Simulation summary

Calculations on Ce-doped tetragonal Hf₀.₅Zr₀.₅O₂ (P42/nmc) with 37.5% of the cation sites substituted (stress-free, one quasi-random Ce12Hf10Zr10O64 cell) with r2SCAN+rVV10 (remark: this method missed its lab check; the tetragonal cell is distorted, and is tetragonal only on average) yield a mean static permittivity (at fixed strain) of 41.8, a lowest principal static permittivity (at fixed strain) of 27.4, a middle principal static permittivity (at fixed strain) of 40.6 and a highest principal static permittivity (at fixed strain) of 57.3.
Calculations on polar orthorhombic (Pca21) HfO2 ((001) film at -3% biaxial strain) with r2SCAN+rVV10 (remark: not checked against measurements) yield a mean static permittivity (at fixed strain) of 19.1, a static permittivity normal to the film (at fixed strain) of 20.3, a mean optical permittivity of 4.76, a static permittivity along the long axis a (at fixed strain) of 17.0, a static permittivity along b (at fixed strain) of 19.9 and a static permittivity along the polar axis c (at fixed strain) of 20.3.
Calculations on an anatase TiO₂ supercell of 8 formula units with 1 In and 1 V substituting for Ti (lowest arrangement found, stress-free, space group Cmm2, the ideal anatase cell's axes a ≤ b, single domain at 0 K and fixed strain) with PBEsol (remark: the same calculation in r2SCAN+rVV10 missed its lab check; the cell is polar, so this may be a frozen ferroelectric's response) yield a mean static permittivity of 64.7, a static permittivity along a of 127, a static permittivity along b of 46.2 and a static permittivity along c of 20.5.
With r2SCAN+rVV10, we obtain for polar o-HfO₂ with 12.5% of the cations replaced by Gd and 3.12% of the O sites left vacant as compensation (stress-free, one quasi-random Hf28Gd4O62 cell) a mean static permittivity (at fixed strain) of 22.1, a static permittivity along the long axis a (at fixed strain) of 19.4, a static permittivity along b (at fixed strain) of 22.3 and a static permittivity along the polar axis c (at fixed strain) of 24.6.
With LDA, we obtain for tetragonal P42/nmc HfO₂ with Mg substituting 3.12% of the cation sites and charge-compensating vacancies on 1.56% of the O sites (clamped to the polar phase's (001) plane at -2% biaxial strain, in its own lowest orientation, one quasi-random Hf31MgO63 cell) (remark: the same calculation in r2SCAN+rVV10 missed its lab check; the cell is held, and may deform if free; functionals disagree widely) a mean static permittivity (at fixed strain) of 47.9, a static permittivity normal to the film (at fixed strain, with its fourfold axis along the film's normal) of 19.0, a lowest principal static permittivity (at fixed strain) of 18.9, a middle principal static permittivity (at fixed strain) of 52.3 and a highest principal static permittivity (at fixed strain) of 72.5.
Calculations on La-doped polar orthorhombic ZrO₂ (Pca2₁) with La on 6.25% of cation sites, compensating vacancies on 1.56% of O sites, and the dopants filling adjacent cation planes normal to b in turn (stress-free, Zr30La2O63 cell) with PBEsol yield a mean static permittivity (at fixed strain) of 28.6, a static permittivity along the long axis a (at fixed strain) of 23.9, a static permittivity along b (at fixed strain) of 30.3 and a static permittivity along the polar axis c (at fixed strain) of 31.6.
Calculations on P42/nmc tetragonal ZrO₂:(Nb,N), Nb on 6.25% of cation sites, N on 3.12% of anion sites (stress-free, one quasi-random Zr30Nb2O62N2 cell) with HSE06 (remark: the same calculation in r2SCAN+rVV10 missed its lab check) yield a mean static permittivity (at fixed strain) of 49.2, a lowest principal static permittivity (at fixed strain) of 19.1, a middle principal static permittivity (at fixed strain) of 60.3 and a highest principal static permittivity (at fixed strain) of 68.1.
With r2SCAN+rVV10 with PBEsol's Born charges and ε∞, we obtain for Er-doped rutile TiO₂ with 2 Er replacing Ti and 1 O vacancy per 12 formula units (lowest arrangement found, stress-free, space group Pm, the ideal rutile cell's axes a ≤ b, single domain at 0 K and fixed strain) (remark: this method missed its lab check; the rutile cell can't hold a distortion that may lower it; a very soft mode makes the permittivity uncertain along one axis; functionals disagree on whether it's polar; the cell is polar, so this may be a frozen ferroelectric's response; its symmetry isn't settled; undoped rutile TiO2 comes out much too soft) a mean static permittivity of 71.1, a static permittivity along a of 81.6, a static permittivity along b of 81.6 and a static permittivity along c of 50.0.
With PBEsol, we obtain for polar o-Hf₀.₅Zr₀.₅O₂ with 3.12% of the cations replaced by Ca and 1.56% of the O sites left vacant as compensation ((001) film at -3% biaxial strain, one quasi-random Zr16Hf15CaO63 cell) (remark: not checked against measurements) a mean static permittivity (at fixed strain) of 22.5, a static permittivity normal to the film (at fixed strain) of 25.3, a mean optical permittivity of 5.29, a static permittivity along the long axis a (at fixed strain) of 19.3, a static permittivity along b (at fixed strain) of 22.9 and a static permittivity along the polar axis c (at fixed strain) of 25.3.
With r2SCAN+rVV10 with PBEsol's Born charges and ε∞, we obtain for anatase TiO2 with 2 Y for Ti and 2 interstitial Li in 8 formula units (lowest arrangement found, stress-free, space group P-1, the ideal anatase cell's axes a ≤ b, single domain at 0 K and fixed strain) (remark: this method missed its lab check; the anatase cell is partly reconstructed) a mean static permittivity of 34.1, a static permittivity along a of 44.4, a static permittivity along b of 31.2 and a static permittivity along c of 26.6.
With r2SCAN+rVV10, we obtain for lanthanum–gallium co-doped tetragonal Hf₀.₅Zr₀.₅O₂ (P42/nmc), on 6.25% and 6.25% of cation sites respectively, with 3.12% of O sites vacant as compensation (stress-free, one quasi-random Hf14Zr14La2Ga2O62 cell) (remark: this method missed its lab check; the tetragonal cell is distorted, and is tetragonal only on average; the cell is held, and may deform if free) a mean static permittivity (at fixed strain) of 34.1, a lowest principal static permittivity (at fixed strain) of 25.5, a middle principal static permittivity (at fixed strain) of 32.1 and a highest principal static permittivity (at fixed strain) of 44.7.
With r2SCAN, we obtain for monoclinic (P21/c) ZrO2 with Si on 6.25% of the cation sites (clamped to the polar phase's (111) plane at -1% biaxial strain, in its own lowest orientation, one quasi-random Zr30Si2O64 cell) (remark: not checked against measurements; the monoclinic phase is strongly distorted; linear only in small fields) a mean static permittivity (at fixed strain) of 24.3, a static permittivity normal to the film (at fixed strain, with its long axis at about 55° to the film's normal, its twofold axis at about 55° to the film's normal and the normal within its acute angle) of 21.6, a lowest principal static permittivity (at fixed strain) of 17.3, a middle principal static permittivity (at fixed strain) of 23.7 and a highest principal static permittivity (at fixed strain) of 31.8.
Calculations on monoclinic P21/c HfO₂ co-doped with Gd (3.12%) and Ta (3.12%) on the cation sublattice (stress-free, one quasi-random Hf30GdTaO64 cell) with LDA yield a mean static permittivity (at fixed strain) of 17.8, a lowest principal static permittivity (at fixed strain) of 14.4, a middle principal static permittivity (at fixed strain) of 18.5 and a highest principal static permittivity (at fixed strain) of 20.5.
With r2SCAN+rVV10, we obtain for polar o-ZrO₂ with 3.12% of the cations replaced by Ba and 1.56% of the O sites left vacant as compensation ((001) film at +3% biaxial strain, one quasi-random Zr31BaO63 cell) (remark: not checked against measurements) a mean static permittivity (at fixed strain) of 30.0, a static permittivity normal to the film (at fixed strain) of 31.9, a mean optical permittivity of 4.99, a static permittivity along the long axis a (at fixed strain) of 23.2, a static permittivity along b (at fixed strain) of 34.9 and a static permittivity along the polar axis c (at fixed strain) of 31.9.
With LDA, we obtain for monoclinic ZrO₂, space group P21/c, doped with neodymium (6.25% of cation sites) and containing 1.56% compensating oxygen vacancies (stress-free, one quasi-random Zr30Nd2O63 cell) a mean static permittivity (at fixed strain) of 19.7, a lowest principal static permittivity (at fixed strain) of 16.3, a middle principal static permittivity (at fixed strain) of 20.6 and a highest principal static permittivity (at fixed strain) of 22.3.
With PBEsol, we obtain for La/Sc co-doped SrTiO₃ perovskite (2 La replacing Sr and 2 Sc replacing Ti per 8 f.u.) (one quasi-random cell, stress-free, space group Cc, pseudocubic axes a ≤ b ≤ c, single domain at 0 K and fixed strain) (remark: the same calculation in r2SCAN+rVV10 missed its lab check; the cell is polar, so this may be a frozen ferroelectric's response; its symmetry isn't settled; omits the quantum motion that keeps real SrTiO3 non-polar) a mean static permittivity of 69.4, a static permittivity along a of 67.8, a static permittivity along b of 67.8 and a static permittivity along c of 72.5.